First-principles data

compound  system  functional  remark  IP [eV]
Ga₂SeS  2D form, bilayer, parallel stacking, S over Se  PBE+D3+SOC  doubtful  5.50
PtSSe  2D form  r2SCAN meta-GGA  doubtful  5.90
CdCl₂  2D form, bilayer, parallel stacking, Cl above subsurface Cl  DFT-LDA  -  8.13
CrPCl  2D form, double layer, interlayer rotation 180°, P at the Cr top site  r2SCAN+rVV10  doubtful  6.77
BiSbS₃  2D form, 2L, parallel orientation, S eclipsing S  DFT-LDA  -  6.03
InGaSeTe  2D form, bilayer, parallel stacking, Se over Te  PBE+D4  doubtful  4.89
InTe  sheet, two layers, turned 180°, Te over Te  r2SCAN meta-GGA  -  5.43
SnS₂  2D form  PBE+D3(BJ)  -  6.74